Calculated properties

- clean W(110), C atom (in C10H9ClHf; bonded to H, 2 C and Hf; one of 7 alike) of reacted HfCp2Cl2 (split into C10H9ClHf (on W), H (on W) and Cl (on W)), coverage 0.88 per nm²: r²SCAN on r²SCAN+rVV10 geometries (remark: other products may be lower) initial-state Bader charge of C (no core hole) -0.15 e, initial-state C 1s CLS range over like atoms (max − min) 0.33 eV
- SiO2(101) (α-cristobalite, single SiOH: 4.9 nm⁻²), C atom (in C3H10N, which has no bond to the surface; bonded to 3 H and C) of reacted HNEtMe (turned into C3H10N (with H from the slab, with no bond to the surface)), coverage 0.61 per nm²: r²SCAN on r²SCAN+rVV10 geometries (remark: other products may be lower) initial-state Bader charge of C (no core hole) -0.01 e, Bader charge on C in the core-hole state, including the charge of the hole -1.11 e, core-hole-induced increase in the adsorbate's Bader electron count (overestimates CT) 0.06
- gaseous tris(cyclopentadienyl)yttrium (YCp3), C atom (bonded to H, 2 C and Y; one of 15 alike), isolated molecule: r²SCAN on r²SCAN+rVV10 geometries initial-state Bader charge of C (no core hole) -0.13 e, Bader charge on C in the core-hole state, including the charge of the hole -1.28 e, initial-state C 1s CLS range over like atoms (max − min) 0.10 eV
- bare Si(100) in the p(2×2) buckled-dimer reconstruction, C atom (in CH3S; bonded to 3 H and S) of reacted MeSH (split into CH3S (on Si) and H (on Si)), coverage 0.85 per nm²: r²SCAN on r²SCAN+rVV10 geometries (remark: other products may be lower) initial-state Bader charge of C (no core hole) -0.10 e, Bader charge on C in the core-hole state, including the charge of the hole -1.12 e, core-hole-induced increase in the adsorbate's Bader electron count (overestimates CT) 0.25
- pristine surface of amorphous InGaZnO4, C atom (bonded to 3 H and Pt; one of 3 alike) of intact adsorbed Pt(MeCp)Me3, coverage 0.86 per nm²: r²SCAN on r²SCAN+rVV10 geometries (remark: one small patch, and a learned potential made the glass) initial-state Bader charge of C (no core hole) -0.06 e, Bader charge on C in the core-hole state, including the charge of the hole -1.05 e, core-hole-induced increase in the adsorbate's Bader electron count (overestimates CT) 0.14, initial-state C 1s CLS range over like atoms (max − min) 0.26 eV
- clean Ru(0001), C atom (bonded to 3 H and C; one of 2 alike) of intact adsorbed 3-hexyne, coverage 0.99 per nm²: r²SCAN on r²SCAN+rVV10 geometries initial-state Bader charge of C (no core hole) -0.04 e, Bader charge on C in the core-hole state, including the charge of the hole -1.12 e, core-hole-induced increase in the adsorbate's Bader electron count (overestimates CT) 0.49, initial-state C 1s CLS range over like atoms (max − min) 0.26 eV
- gaseous pyrrole, C atom (bonded to H and 2 C; one of 2 alike), isolated molecule: r²SCAN on r²SCAN+rVV10 geometries initial-state Bader charge of C (no core hole) -0.08 e, Bader charge on C in the core-hole state, including the charge of the hole -1.21 e
- clean NiSi(010) surface (indexed in Pnma with b as the shortest axis), C atom (in C10H10Ru; bonded to 2 C and Ru, and to Si of the surface) of reacted RuCp2 (rearranged), coverage 0.89 per nm²: r²SCAN on r²SCAN+rVV10 geometries (remark: the thin slab distorts; the surface is metastable, as it has a lower form; other products may be lower) initial-state Bader charge of C (no core hole) -0.67 e, Bader charge on C in the core-hole state, including the charge of the hole -1.39 e, core-hole-induced increase in the adsorbate's Bader electron count (overestimates CT) 0.72
- bare RuAl(110), C atom (bonded to 2 H, O and C; one of 4 alike) of intact adsorbed Si(OEt)4, coverage 1.00 per nm²: r²SCAN on r²SCAN+rVV10 geometries (remark: at best metastable, as a reacted form is lower) initial-state Bader charge of C (no core hole) 0.48 e, Bader charge on C in the core-hole state, including the charge of the hole -0.61 e, core-hole-induced increase in the adsorbate's Bader electron count (overestimates CT) 0.55, initial-state C 1s CLS range over like atoms (max − min) 0.42 eV
- hydroxyl-covered monoclinic HfO2(-111) with OH densities of 2.3 nm⁻² (terminal) and 2.3 nm⁻² (bridging), C atom (in C8H13HfO; bonded to 3 H and C) of the adsorbed product of the step O-H* + Hf(MeCp)2Me(OMe) → O-Hf(MeCp)Me(OMe)* + MeCpH, coverage 0.76 per nm²: r²SCAN on r²SCAN+rVV10 geometries (remark: the product may have lower forms) initial-state Bader charge of C (no core hole) 0.09 e, Bader charge on C in the core-hole state, including the charge of the hole -1.10 e, core-hole-induced increase in the adsorbate's Bader electron count (overestimates CT) 0.09
- O-covered Ir(111) (0.25 ML, fcc sites, 2×2), C atom (bonded to 3 C and Ru; one of 2 alike) of intact adsorbed Ru(EtCp)2, coverage 0.98 per nm²: r²SCAN on r²SCAN+rVV10 geometries (remark: partly dissociated, with a bond stretched by over 18%) initial-state Bader charge of C (no core hole) -0.03 e, initial-state C 1s CLS range over like atoms (max − min) 0.16 eV
- a-Si3N4 with 4.3 NH2/nm² and 4.3 NH/nm², C atom (in C9H10O2Ru; bonded to 2 H, C and Ru) of reacted RuCpEt(CO)2 (inserted into a surface Si-N bond), coverage 0.86 per nm²: r²SCAN on r²SCAN+rVV10 geometries (remark: one small patch, and a learned potential made the glass; the surface is metastable, as it has a lower form; other products may be lower) initial-state Bader charge of C (no core hole) -0.06 e, Bader charge on C in the core-hole state, including the charge of the hole -1.03 e, core-hole-induced increase in the adsorbate's Bader electron count (overestimates CT) 0.14
- bare NiAl(110), C atom (bonded to F, and to 2 Ni and 2 Al of the surface) of intact adsorbed CF, coverage 1.08 per nm²: r²SCAN on r²SCAN+rVV10 geometries (remark: at best metastable, as a reacted form is lower) initial-state Bader charge of C (no core hole) -0.66 e, Bader charge on C in the core-hole state, including the charge of the hole -0.92 e, core-hole-induced increase in the adsorbate's Bader electron count (overestimates CT) 1.01
- Si0.5Ge0.5(100)-(2×1), with one H on each dimer atom, C atom (in C5H9N2, which has no bond to the surface; bonded to H and 2 N) of reacted 1,3-dimethylimidazol-2-ylidene (turned into C5H9N2 (with H from the slab, with no bond to the surface)), coverage 0.82 per nm²: r²SCAN on r²SCAN+rVV10 geometries (remark: one random arrangement of the alloy; other products may be lower) initial-state Bader charge of C (no core hole) 0.87 e
- bare TiN(100), C atom (in C4F6; bonded to 2 F and 2 C; one of 2 alike) of reacted octafluorocyclobutane (split into C4F6 (on Ti) and 2 × F (on Ti)), coverage 0.86 per nm²: r²SCAN on r²SCAN+rVV10 geometries (remark: other products may be lower) initial-state Bader charge of C (no core hole) 1.23 e, Bader charge on C in the core-hole state, including the charge of the hole 0.16 e, core-hole-induced increase in the adsorbate's Bader electron count (overestimates CT) 0.80
- bare α-Al2O3(0001), C atom (in CHO2; bonded to H and 2 O) of reacted HCOOH (split into CHO2 (on Al) and H (on O)), coverage 0.73 per nm²: r²SCAN on r²SCAN+rVV10 geometries (remark: other products may be lower; less sure, as electrons probably drifted into a level that the hole pulls down) Bader charge on C in the core-hole state, including the charge of the hole 0.51 e, core-hole-induced increase in the adsorbate's Bader electron count (overestimates CT) 0.28